Simulation summary

Compound, Space group, Case, Functional, Remark, Result
CuIn3(110), #11, d_slab = 10.6 Å, DFT (PBEsol), -, γ_surf 0.65 J m⁻²
In3Ga3P5As, #6, "Si substitutional on Ga (SiGa) (site 1 of 3), 1 in every 6 substituted", hybrid DFT (HSE06), -, calculated maximum bandgap in the neighbourhood of the Fermi energy 0.766 eV; calculated highest occupied to lowest unoccupied eigenvalue gap 0.000 eV
Y5SiSe5, C2/m, "(100) surface, 18.2 Å film", DFT-LDA, doubtful: it includes the strain energy of another functional's geometry, γ_surf 1.45 J m⁻²
Pt6ZnSb, #123, "neutral Pt-site vacancy (VPt) (next to 8 Pt, 2 Sb and 2 Zn), 32-atom host supercell, chemical potentials taken from the elemental phases", DFT (r2SCAN), -, formation energy E_f 0.80 eV
Ti2WSi2, P4/mbm, "neutral Ti vacancy, 30-atom cell", DFT (PBEsol), -, average DOS within approximately ±0.4 eV of the Fermi level 0.473 states/eV per atom
Sr2CuGaO3S(100), #129, d_slab = 5.8 Å, DFT (PBEsol), -, γ_surf 0.95 J m⁻²
Pd4GaAl3, R3, "neutral N interstitial, 32-atom cell, from the pure elements", r2SCAN+SOC, doubtful: it includes the strain energy of another functional's geometry, formation energy E_f 1.99 eV
BaTa2Se6, #12, -, DFT (PBEsol), doubtful, effective mass of electrons 1.04 m_e
PbCdBr2I2, #12, "nanosheet, 4L", HSE06+D3(BJ), -, calculated Eg (direct) 3.626 eV; hole eff. mass (directional harmonic avg.) 0.693 m_e
Ca2Ag, #139, "Au substitutional on Ag (AuAg), 1 in every 9 substituted", rMS-RPBEl, doubtful: it includes the strain energy of another functional's geometry, substitution energy E_sub -1.00 eV
Li3NbO4, #217, -, optPBE-vdW, -, formation energy from the elements -2.67 eV atom⁻¹
Fr5HF4(100), #87, d_slab = 9.7 Å, HSE12+SOC, -, conduction band minimum below the vacuum level 0.59 eV